First-principles data

compound	space group	system	experiment	method	remark	result
SiF3CH3 adspecies on the Si termination of Mo3Si(110)	-	-	-	rev-vdW-DF2	this method missed its lab check on binding energies	harmonic Gibbs free energy of adsorption at 10 Pa and 200 °C 0.82 eV; harmonic Gibbs free energy of adsorption at 10 Pa and 300 °C 1.05 eV; harmonic Gibbs free energy of adsorption at 10 Pa and 400 °C 1.27 eV
amorphous In-Ga mixed oxide with a molar In-to-Ga ratio of 2:1	-	Ga atom (bonded to 6 O at 1.90 to 2.13 Å), defect-free, quenched sample 2	-	r2SCAN	such values missed their lab check; a learned potential made the glass	NQCC C_Q for Ga-71 8.7 MHz; electric field gradient asymmetry parameter 0.47
the reaction BBB* → B2* + B* on Si-terminated TaSi2(10-12)	-	-	-	harmonic transition-state theory on optB88-vdW//rev-vdW-DF2	the same calculation in rev-vdW-DF2 missed its lab check on barriers; the surface itself rearranges; the saddle has no imaginary mode on a rigid slab	200 °C forward rate constant, log10(k/s⁻¹) 9.5; 300 °C forward rate constant, log10(k/s⁻¹) 10.1; 400 °C forward rate constant, log10(k/s⁻¹) 10.5
amorphous mixed oxide of indium, gallium and zinc in the atomic proportions 1:1:2	-	O atom (bonded to 1 In, 1 Ga and 2 Zn; 2.57 Å from the defect) at an O vacancy holding one H (charge -1; as H on metal; the missing O was bonded to 1 In, 1 Ga and 2 Zn; nearest metals Zn at 1.9 Å, Zn at 1.9 Å, In at 2.5 Å, Ga at 2.9 Å and In at 3.4 Å)	-	HSE06 on r2SCAN geometries	such values missed their lab check; a learned potential made the glass; it may ionize in a larger cell; metals trap two of the electrons, and in HSE06 such forms are almost never as stable as charge +1; includes a lasting rearrangement of the glass	¹⁷O NMR quadrupolar coupling parameter C_Q 2.58 MHz
gas-phase dissociative electron attachment e⁻ + BCl2(OSiMe3) → BCl2 + OSiMe3⁻	-	-	-	r2SCAN-D4//ωB97X-D3(BJ)	not checked against measurements	thermochemical threshold E_th(0 K) 3.37 eV
gas-phase dissociative ionization e⁻ + InMe(OAc) → In(OAc) + CH3⁺ + 2 e⁻	-	-	-	r2SCAN-D4//ωB97X-D3(BJ)	not checked against measurements	thermochemical threshold E_th(0 K) 10.88 eV
perovskite SrHfO3 with 1 Al for Hf and 1 F for O in 8 formula units	-	lowest arrangement found, stress-free, space group P1, pseudocubic axes a ≤ b ≤ c	-	PBEsol	not checked against measurements; includes local shifts around the defects	mean Hf polar displacement along the a axis 0.000 angstrom; mean Hf polar displacement along the b axis 0.005 angstrom; average polar displacement of Hf along c 0.029 angstrom; ionic polarization calculated from formal charges 2.3 μC/cm²
adatom of Mo on free-standing monolayer MoS2 (2H) under 2% biaxial compression	-	-	-	HSE06	the same atoms are lower as another defect; not checked against measurements	binding energy of the free neutral atom to the sheet (positive if bound) 0.57 eV
gas-phase reaction MoOCl3 + NH3 → MoOCl2(NH2) + HCl	-	-	-	PBE0-D3(BJ)	not checked against measurements; the saddle lies below the separated products; the barrier from the reactants' complex may be much higher	ΔH‡ (298 K), one step, relative to separated reactants 33.2 kJ mol⁻¹; ΔS^‡ of the elementary step at 298 K and 1 bar, vs. separated reactants -154 J/(mol K)
alpha-aluminum oxide	-	point defect V_Al, charge +3, spin 2, about C1 symmetry, nucleus: O with 3 Al at 1.88 to 1.96 Å, with the most spin, mean of 3 alike	-	DD-PBE0 on HSE06 geometries	a lower, rearranged state exists; the state is in doubt; the ground state is unsure	¹⁷O A_iso -15.1 MHz; ¹⁷O dipolar hyperfine coupling T (A∥ = a_iso + 2T) -31.7 MHz; ¹⁷O C_Q -13.7 MHz; atomic spin population (Voronoi partitioning) 0.834 electrons
amorphous mixed oxide of indium, gallium and zinc in the atomic proportions 1:2:1	-	Zn atom (neighbours O at 1.98, 1.99, 2.00, 2.23 and 2.34 Å; nearest metal Zn at 2.94 Å; 4.29 Å from the defect) at interstitial H (charge 0; as H on metal; nearest metals Zn at 1.7 Å, Ga at 2.3 Å, Ga at 2.6 Å, Ga at 2.9 Å and Ga at 3.0 Å)	-	HSE06 on r2SCAN geometries	a learned potential made the glass; the isotropic part lacks core polarization; this form is never the stable one in HSE06	a_iso(⁶⁷Zn) 6.0 MHz; smallest-magnitude principal component of the zinc-67 hyperfine interaction 5.1 MHz; principal value of A(⁶⁷Zn) with the second-largest magnitude 5.6 MHz; ⁶⁷Zn hyperfine tensor eigenvalue of greatest magnitude 7.4 MHz
amorphous Ga-Zn mixed oxide with a molar Ga-to-Zn ratio of 2:1	-	Zn atom (bonded to 4 O; 3.20 Å from the defect) at an O vacancy holding one H (charge +1; as H on metal; the missing O was bonded to 2 Ga and 2 Zn; nearest metals Ga at 1.8 Å, Zn at 2.1 Å, Ga at 2.4 Å, Zn at 2.6 Å and Ga at 3.4 Å)	-	LAK on r2SCAN geometries	such values missed their lab check; a learned potential made the glass	QCC C_Q for Zn-67 33.3 MHz
wurtzite aluminum nitride	P63mc	Ca interstitial migration, path: the lowest for long-range travel within one plane, charge +2	-	r2SCAN	not checked against measurements	migration barrier E_m 0.73 eV; pressure derivative of the migration barrier, dE_m/dP -1.0 Å^3; strain derivative of the migration barrier for biaxial strain in the (001) plane (tensile positive) 175 meV/%; smallest signed change in migration barrier per unit tensile strain over all orientations, uniaxial stress along [100] 60 meV/%; max. dE_m/dε over orientations (uniaxial stress ∥ [100], tensile ε > 0) 64 meV/%
unmodified iridium (111)	-	ordered monolayer of the thiol C4H10S (R-SH → RS* + ½ H2, R = butyl), 4.49 molecules per nm², 2 per cell	-	rev-vdW-DF2	-	number of gauche defects in the tails 0 per cell; mean molecule–substrate bond count 2.5 per molecule; mean molecule–substrate sulfur–iridium bond distance 2.46 angstrom
GaEt3 adsorbed on Si0.5Ge0.5(100)-(2×1), with one Cl on each dimer atom	-	coverage 0.82 per nm², intact	-	rev-vdW-DF2//r2SCAN+rVV10	not checked against measurements; one random arrangement of the alloy; at best metastable, as a reacted form is lower in r2SCAN+rVV10	E_ads (negative for stable adsorption) -0.50 eV
V_O near the a-HfO2/a-Al2O3 interface	-	1.0 Å into the amorphous Al2O3 from interface 2, at a site bonded to 2 Al + 1 Hf	-	HSE06	one site in one model	total spin moment in charge state 0 0.00 Bohr magnetons; shortest Al···Al separation across the vacancy, charge state 0 2.52 angstrom
SnO2 (anatase)	-	stress-free	-	r2SCAN+rVV10	this method missed its lab check	energy with the rutile phase taken as zero 310.0 meV per formula unit
molybdenum thermal ALD on the Mo(110) surface by alternating Mo(C6H6)2 and CH3OH pulses	-	doses: 10 Pa for 2 s then 100 Pa for 10 s, with 5 s purges	-	a mean-field microkinetic model on RPBE//rev-vdW-DF2 (worse than guessing on published processes)	this model missed its lab check; the model has no sink for the precursor's carbon, so any that stays limits growth; saturation is unsure, as dense layers rebuild the surface; no growth of Mo, with solid C favoured; that may be false, as this functional puts deposition too far uphill; the precursor alone deposits more if its residues can form a compound	net areal density of Mo atoms added per cycle at 300 °C 0.00 atoms/nm²; net areal density of Mo atoms added per cycle at 400 °C 0.00 atoms/nm²
hydroxylated wurtzite ZnO(0001), OH_br density = 5.6 nm⁻² (br = bridging)	-	reaction O-ZnEt* + O3 → O-Zn(OOOEt)* (oxidant's insertion; following O-H* + ZnEt2 → O-ZnEt* + C2H6; the grafted Zn is bonded to one O and one OH of the surface), 1.08 nm² cell	-	r2SCAN+rVV10	not checked against measurements; an electron probably moves on adsorption; its electronic state is in doubt; the polar slab has an unscreened field; the surface has already gained unpaired spins	adsorption energy before reaction (negative if bound) -1.82 eV
GaAl7N8	Cm	interstitial Ta, an ordered alloy, with the pure elements as reservoirs	-	HSE06	a lower state may be missing; a hybrid suits this metal reservoir poorly; not checked against measurements	formation energy with the Fermi level at midgap 9.14 eV; lowest-formation-energy charge state at midgap 3 e; defect formation energy at the valence band maximum (q = +3) 1.29 eV; defect formation energy at the valence band maximum (q = +2) 4.25 eV; defect formation energy at the valence band maximum (q = +1) 7.22 eV
ordinary-density a-SiO2 constructed with a bond-switching algorithm	-	one triplet O2 molecule	-	PBE0-D3(BJ) on r2SCAN+rVV10 geometries	not checked against measurements; the glass is a bond-switching model; the search can miss sites where the gas takes an electron or reacts; in some cells a structure isn't fully relaxed	incorporation energy at the lowest-energy site (relative to the isolated gas species, negative if bound, median of 5 supercells) -0.21 eV
V_O near the a-HfO2/a-InGa3Zn2O8 interface	-	1.4 Å into the amorphous InGa3Zn2O8 from interface 1, total charge +1, reaction: H in the O vacancy → the vacancy + H on a nearby anion	-	r2SCAN	one path at one site in one model; only H's modes are counted; not checked against measurements	ZPE(TS) − ZPE(initial state), H isotope -0.080 eV; zero-point energy correction to the forward activation energy, with deuterium -0.056 eV; zero-point energy correction to the reverse barrier for hydrogen -0.182 eV; zero-point contribution to the barrier of the back reaction with deuterium -0.129 eV; ZPE correction to the reaction energy (H) 0.103 eV; ZPE correction to the reaction energy (D) 0.073 eV
the aqueous oxidation of the Ga-As bond of Ga(OH)2(H2O)-AsH2 (a cluster model of GaAs) by Br2	-	3 further explicit waters, etchant at 1 mol/L, multistep oxidation	-	ωB97M-V/SMD//B3LYP-D4	this method missed its lab check; includes the metal's uptake of water; the metal may hold too few waters	reactant complex (RC) electronic energy relative to infinitely separated reactants -63.4 kJ mol⁻¹; electronic energy of the first intermediate relative to the separated reactants (with the bond whole and no new group other than water on the metal after the oxidant has split) -209.3 kJ/mol; electronic energy of the second intermediate relative to the separated reactants (with the bond whole and no new group other than water on the metal after the oxidant has split) -235.0 kJ/mol; electronic energy of the third transition state relative to the separated reactants (Ga-Br forms, Ga-As breaks and As-Br breaks) -225.8 kJ/mol; ΔE_el(separated reactants → product complex) -311.8 kJ mol⁻¹
the reaction tmeda* → CH3N(CH2)CH2CH2N(CH3)CH3* + H* on Al/Co-terminated CoAl(110)	-	tmeda: tetramethylethylenediamine	-	harmonic transition-state theory on optB88-vdW//rev-vdW-DF2	the same calculation in rev-vdW-DF2 missed its lab check on barriers	200 °C forward rate constant, log10(k/s⁻¹) 6.2; 300 °C forward rate constant, log10(k/s⁻¹) 7.3; 400 °C forward rate constant, log10(k/s⁻¹) 8.2; log10 of the backward rate constant in site⁻¹ s⁻¹ at 300 °C and unit coverages 3.0; log10 of the reactive uptake coefficient per gas-surface collision at T = 300 °C 0.0
Ga vacancy near the interface of Al2O3 on GaN(0001)	-	1.6 Å into the GaN from interface 2, the N face, (000-1), of GaN against Al2O3, at a site bonded to 4 N	-	HSE06	one site in one model	total spin moment in charge state -1 2 Bohr magnetons; shortest N···N separation across the vacancy, charge state -1 3.38 angstrom; largest atomic Hirshfeld spin population, on N, charge state -1 0.78 Bohr magnetons
nickel (Ni)	Fm-3m	point defect F_i, ferromagnetic, most stable site, F next to 4 Ni	-	RPBE	rough, from a coarse k-mesh	Ω_rel 15.9 Å^3
adsorbed SiN on Ni/Si-terminated NiSi(111)	-	-	-	rev-vdW-DF2	-	net Bader charge of the adsorbate -1.41 e; ΔΦ upon adsorption (1 adsorbate per 1.16 nm²) -0.11 eV; ω_max of the adsorbate (harmonic) 672 cm⁻¹
amorphous HfO2 surface with an OH density of 6.7 nm⁻²	-	reaction O-H* + Hf(NMe2)4 → O-Hf(NMe2)3* + HNMe2 (Hf(NMe2)4 = tetrakis(dimethylamido)hafnium) at a full inhibitor layer of hexanethiol (bound by HexSH + OH* → C6H13S* + H2O; 4.2 per nm²), less one molecule per cell,, 1.19 nm² cell	-	ωB97M-V//r2SCAN+rVV10	not checked against measurements; an unconfirmed saddle; one patch of a glass that a learned potential made	E_TS − E(separated reactants) 0.51 eV; activation energy from the adsorbed state 1.42 eV; inhibitor-induced shift in transition-state energy (inhibited minus uninhibited surface, each at its best site) 2.64 eV
defect complex of an oxygen vacancy and an added hydrogen atom near the a-HfO2/a-In2O3 heterointerface	-	5.4 Å into the amorphous HfO2 from interface 1	-	r2SCAN	one site in one model; shallow levels aren't counted; the passivant doesn't stay bonded at the defect; includes a wider rearrangement of the stack	stable charge state across the a-In2O3 band gap 3 e
single Rh atom adsorbed at a close-packed step of Cu(100)	-	-	-	transition-state theory on PBEsol with r2SCAN+rVV10's prefactor	the same calculation in r2SCAN+rVV10 missed its lab check on barriers; the adatom is metastable, as it's lower once it enters or rearranges the surface	terrace hopping rate per path at 25 °C 0.00014 s⁻¹; terrace hopping rate per path at 100 °C 0.28 s⁻¹; terrace hopping rate per path at 250 °C 1600 s⁻¹; terrace hopping rate per path at 400 °C 200000 s⁻¹
an N vacancy near the interface of Si2N2O on Si(001)	-	0.2 Å into the Si from interface 1, total charge +1, reaction: the N vacancy + H2 → 2 H on its cations	-	HSE06 + transition-state theory with a kT/h prefactor	one path at one site in one model; not checked against measurements	log10 of the ZPE-corrected forward rate constant in s⁻¹ at 125 °C 0.1; log10 of the ZPE-corrected forward rate constant in s⁻¹ at 400 °C 5.6; log10 k_r (s⁻¹, ZPE-corrected, T = 125 °C) -18.0; log10 k_r (s⁻¹, ZPE-corrected, T = 400 °C) -5.1
palladium silicide (Pd2Si)	P-62m	-	a = 6.49, c = 3.45 Å (C22 type)	r2SCAN	-	cell length a 6.4716 angstrom; c lattice constant 3.501 angstrom